{"compound": "Cs3Tl2Cl9", "space_group": "P-3m1", "system": "interstitial H", "method": "r²SCAN+rVV10, against HSE06's band edges", "interstitial hydrogen's acceptor level above the valence-band top [eV]": 1.86}
{"compound": "Cd3TeO6", "space_group": "R-3, rhombohedral", "system": "hydrogen interstitial (H_i)", "method": "r²SCAN, against HSE06's band edges", "interstitial hydrogen's acceptor level above the valence-band top [eV]": 2.44}
{"compound": "Ag2SeO4", "space_group": "Fd-3m", "system": "interstitial H", "method": "r²SCAN, against HSE06's band edges", "interstitial hydrogen's acceptor level above the valence-band top [eV]": 2.02}
{"compound": "alpha-AlH3", "system": "interstitial hydrogen (H_i)", "method": "r²SCAN, against HSE06's band edges", "interstitial hydrogen's acceptor level above the valence-band top [eV]": 3.44}